Calculated properties

MoTa3 [#63], cell parameters taken from V3Mo
functional: vdW-DF-cx
density of states within about 0.2 eV of the Fermi energy: 0.742 states/eV per atom

ordered Hf0.5Ti0.5Ge2 [#38], +2.4% (001) biaxial strain
functional: r2SCAN
frequency of the lowest Γ-point optical mode (negative values denote imaginary frequencies): 85.58 cm⁻¹

PtHfS4 [#164]
functional: HSE06+D3
frequency of the lowest Γ-point optical mode (negative values denote imaginary frequencies): 21.60 cm⁻¹

PtHf2Se4Te2 [#156]
functional: r2SCAN+rVV10
frequency of the lowest Γ-point optical mode (negative values denote imaginary frequencies): 18.05 cm⁻¹

Ba4Ge2SeS7 [#1]
functional: PBEsol+D3(BJ)
remark: doubtful
hole effective mass (harmonic mean over directions): 0.563 m_e

Ga2AlAs3 [P3m1], +1.2% biaxial strain in the (0001) plane
functional: r2SCAN
atomic volume: 23.3 Å3/atom

BaMg3O4 [Cmmm]
functional: rigid-ion Morse (force field)
remark: without LO-TO splitting
top zone-centre optical mode: 681 cm⁻¹

ordered Sc0.75Al0.25N [#12]
functional: r2SCAN
atomic volume: 10.7 Å3/atom

luzonite-type In3GaAs4 [P-43m]
functional: PBEsol
remark: without LO-TO splitting
top zone-centre optical mode: 228 cm⁻¹

B2PSb [#12]
functional: PBEsol
enthalpy of formation: 0.78 eV atom⁻¹

Ga3PAsSb [Imm2]
functional: MS0
atomic volume: 23.9 Å3/atom

Be3Zn3S4Te2 [P3m1]
functional: HSE06
calculated band gap: 2.35 eV

Al3P2As [#25]
functional: HSE06
calculated band gap: 1.97 eV

MoMg4TeO10 [#38]
functional: PBEsol
ε_∞ (isotropic average): 4.032
mean long-wavelength refractive index: 2.008

V2Ta3TiN6 [#155]
functional: PBEsol
B_0: 339 GPa

Al4Ag [#139]
functional: PET-OMat-S (machine-learned potential)
enthalpy of formation: -0.01 eV atom⁻¹